Calculations on La,Ti-codoped t-Hf0.5Zr0.5O2 (P42/nmc) with 12.5% La and 6.25% Ti on the cation sublattice and 3.12% of O sites vacant for charge compensation (no applied stress, one SQS realization with cell contents Hf13Zr13La4Ti2O62) with LDA (remark: not checked against measurements; the tetragonal cell is distorted, and is tetragonal only on average) yield a smallest of the three pseudocubic lattice parameters of 5.083 Å, an intermediate pseudocubic lattice constant of 5.101 Å and a pseudocubic long-axis length of 5.141 Å.
With PBEsol, we obtain for m-phase ZrO2 (P21/c) containing barium at 6.25% and tungsten at 6.25% of all cations (no applied stress, one SQS realization with cell contents Zr28Ba2W2O64) (remark: not checked against measurements) a smallest of the three pseudocubic lattice parameters of 5.197 Å, an intermediate pseudocubic lattice constant of 5.207 Å and a pseudocubic long-axis length of 5.398 Å.
With LDA, we obtain for aluminum-doped Hf0.5Zr0.5O2, monoclinic P21/c polymorph, 6.25% cation-site substitution, 1.56% of O sites vacant as compensation (+3% biaxial strain relative to the polar phase's (111) plane, lowest-energy orientation for this phase, one Hf15Zr15Al2O63 SQS cell) (remark: not checked against measurements) a smallest of the three pseudocubic lattice parameters of 4.924 Å, an intermediate pseudocubic lattice constant of 5.077 Å and a pseudocubic long-axis length of 5.262 Å.
With LDA, we obtain for polar Pca2₁ HfO2 containing Ca on 3.12% of cation sites together with compensating O-site vacancies on 1.56% of O sites (+1% biaxial strain relative to the polar phase's (111) plane, lowest-energy orientation for this phase, one Hf31CaO63 SQS cell) (remark: not checked against measurements) a smallest of the three pseudocubic lattice parameters of 5.004 Å, an intermediate pseudocubic lattice constant of 5.031 Å and a pseudocubic long-axis length of 5.207 Å.
Calculations on V/N co-doped o-Hf0.5Zr0.5O2 (nonpolar Pbcn, V on 6.25% of cation sites, N on 3.12% of anion sites) (no applied stress, one SQS realization with cell contents Hf15Zr15V2O62N2) with PBEsol (remark: not checked against measurements) yield a smallest of the three pseudocubic lattice parameters of 4.925 Å, an intermediate pseudocubic lattice constant of 5.162 Å and a pseudocubic long-axis length of 5.676 Å.
Calculations on monoclinic (P21/c) HfO2 with Mg on 3.12% of the cation sites and compensating vacancies on 1.56% of the O sites (clamped to the polar phase's (001) plane at +1% biaxial strain, in its own lowest orientation, one quasi-random Hf31MgO63 cell) with LDA (remark: not checked against measurements) yield a smallest of the three pseudocubic lattice parameters of 5.025 Å, an intermediate pseudocubic lattice constant of 5.174 Å and a pseudocubic long-axis length of 5.226 Å.
Calculations on monoclinic (P21/c) ZrO2 with Ba on 6.25% of the cation sites and compensating vacancies on 3.12% of the O sites (clamped to the polar phase's (001) plane at +2% biaxial strain, in its own lowest orientation, one quasi-random Zr30Ba2O62 cell) with PBEsol (remark: not checked against measurements) yield a smallest of the three pseudocubic lattice parameters of 5.150 Å, an intermediate pseudocubic lattice constant of 5.167 Å and a pseudocubic long-axis length of 5.405 Å.
Calculations on calcium-doped tetragonal Hf0.5Zr0.5O2 (space group P42/nmc) with Ca on 9.38% of its cation sites and compensating vacancies on 4.69% of its O sites (no applied stress, one SQS realization with cell contents Zr15Hf14Ca3O61) with r²SCAN+rVV10 (remark: not checked against measurements; the tetragonal cell is distorted, and is tetragonal only on average; nearer to cubic than to tetragonal) yield a smallest of the three pseudocubic lattice parameters of 5.106 Å, an intermediate pseudocubic lattice constant of 5.118 Å and a pseudocubic long-axis length of 5.127 Å.
With r²SCAN+rVV10, we obtain for Sn-doped monoclinic ZrO2 (P21/c) with 3.12% of cation sites substituted (no applied stress, one SQS realization with cell contents Zr31SnO64) (remark: not checked against measurements) a smallest of the three pseudocubic lattice parameters of 5.127 Å, an intermediate pseudocubic lattice constant of 5.227 Å and a pseudocubic long-axis length of 5.293 Å.
With r²SCAN+rVV10, we obtain for tetragonal (P42/nmc) HfO2 with Al on 12.5% of the cation sites and compensating vacancies on 3.12% of the O sites (stress-free, one quasi-random Hf28Al4O62 cell) (remark: not checked against measurements; the tetragonal cell is distorted, and is tetragonal only on average) a smallest of the three pseudocubic lattice parameters of 5.022 Å, an intermediate pseudocubic lattice constant of 5.052 Å and a pseudocubic long-axis length of 5.174 Å.
Calculations on tetragonal ZrO2 (P42/nmc) (in-plane cell vectors of the polar phase's (001) plane scaled by -1% biaxial strain, own orientation of lowest energy) with PBEsol (remark: not checked against measurements) yield a smallest of the three pseudocubic lattice parameters of 5.000 Å, an intermediate pseudocubic lattice constant of 5.085 Å and a pseudocubic long-axis length of 5.204 Å.
With PBEsol, we obtain for lanthanum-doped tetragonal Hf0.5Zr0.5O2 (space group P42/nmc) with La on 12.5% of its cation sites and compensating vacancies on 3.12% of its O sites (0% biaxial strain relative to the polar phase's (001) plane, lowest-energy orientation for this phase, one Hf14Zr14La4O62 SQS cell) (remark: not checked against measurements; the tetragonal cell is distorted, and is tetragonal only on average) a smallest of the three pseudocubic lattice parameters of 5.106 Å, an intermediate pseudocubic lattice constant of 5.140 Å and a pseudocubic long-axis length of 5.279 Å.
Calculations on antipolar orthorhombic (Pbca) ZrO2 with Sr on 3.12% of the cation sites and compensating vacancies on 1.56% of the O sites (clamped to the polar phase's (111) plane at -1% biaxial strain, in its own lowest orientation, one quasi-random Zr31SrO63 cell) with r²SCAN+rVV10 (remark: not checked against measurements) yield a smallest of the three pseudocubic lattice parameters of 5.031 Å, an intermediate pseudocubic lattice constant of 5.094 Å and a pseudocubic long-axis length of 5.256 Å.
With r²SCAN+rVV10, we obtain for tetragonal (P42/nmc) Hf0.5Zr0.5O2 with Ge on 25% of the cation sites (stress-free, one quasi-random Hf12Zr12Ge8O64 cell) (remark: not checked against measurements; the tetragonal cell is distorted, and is tetragonal only on average) a smallest of the three pseudocubic lattice parameters of 4.960 Å, an intermediate pseudocubic lattice constant of 5.013 Å and a pseudocubic long-axis length of 5.275 Å.
Calculations on tetragonal (P42/nmc) Hf0.5Zr0.5O2 with Ga on 12.5% of the cation sites and compensating vacancies on 3.12% of the O sites (stress-free, one quasi-random Hf14Zr14Ga4O62 cell) with r²SCAN+rVV10 (remark: not checked against measurements; the tetragonal cell is distorted, and is tetragonal only on average) yield a smallest of the three pseudocubic lattice parameters of 5.045 Å, an intermediate pseudocubic lattice constant of 5.071 Å and a pseudocubic long-axis length of 5.141 Å.
With LDA, we obtain for monoclinic (P21/c) Hf0.5Zr0.5O2 with Y on 6.25% and Gd on 6.25% of cation sites and compensating vacancies on 3.12% of O sites (no applied stress, one SQS realization with cell contents Hf14Zr14Y2Gd2O62) (remark: not checked against measurements) a smallest of the three pseudocubic lattice parameters of 5.119 Å, an intermediate pseudocubic lattice constant of 5.176 Å and a pseudocubic long-axis length of 5.263 Å.